{"compound": "gaseous SiCl3(dmae)⁺", "system": "doublet, cation of: trichloro(2-dimethylaminoethoxy)silane", "method": "ωB97X-D3(BJ)", "min ∠Cl-Si-N [degrees]": 78, "θ_max(Cl–Si–N) [degrees]": 132, "min ∠Cl-Si-O [degrees]": 106, "θ_max(Cl–Si–O) [degrees]": 110, "bond angle ∠(N–Si–O) [degrees]": 31}
{"compound": "gaseous SiCl3(dmae)⁻", "system": "doublet, anion of: trichloro(2-dimethylaminoethoxy)silane", "method": "ωB97X-D3(BJ)", "min ∠Cl-Si-N [degrees]": 83, "θ_max(Cl–Si–N) [degrees]": 174, "min ∠Cl-Si-O [degrees]": 96, "θ_max(Cl–Si–O) [degrees]": 100, "bond angle ∠(N–Si–O) [degrees]": 74}